Simulation summary

| crystal | space group | system | method | remark | result |
|---|---|---|---|---|---|
| IrAl | - | thin (110)-oriented layer, slab thickness of about 11 Å | DFT (PBEsol) | - | density of states within about 0.2 eV of the Fermi level 0.324 states/eV per atom |
| chalcopyrite copper gallium diselenide | - | Ge_Ga defect, sublattice concentration 1/8 | DFT (PBE) | - | lattice constant a 5.695 Å; lattice constant c 11.32 Å; mean distance from the doped site to its 4 nearest neighbours 2.582 Å; change in volume per atom 1.062 % |
| In2Ga2SeSTe2 | - | nanosheet | HSE06@PBE | doubtful | electron affinity 3.60 eV |
| SnPtS4 | #10 | neutral S_Pt defect, (001) biaxial strain ε = -2.25% ({10-10} in hexagonal indices), 24-atom cell, elemental reference states | r2SCAN+rVV10 | doubtful: it includes the strain energy of another functional's geometry | formation energy 2.69 eV |
| MgZnO2 | Pmmn | (010) surface, 8.5 Å film | DFT (PBEsol) | - | electron affinity 2.98 eV |
| HfZrN2 | R-3m | (10-10) surface, 3.7 Å film | DFT (PBEsol) | - | mean distance to the nearest neighbour 2.127 Å; distance between the film's outermost nuclei 3.843 Å; shortest distance between two atoms 2.004 Å |
| VTaC2 | #123 | (110) surface, film thickness 4.4 Å | DFT (PBE) | - | work function 3.57 eV |
| wurtzite cadmium sulfide | - | neutral v_Cd defect, 36-atom cell, S-rich growth conditions | DFT-LDA | doubtful: it includes the strain energy of another functional's geometry | formation energy 3.00 eV |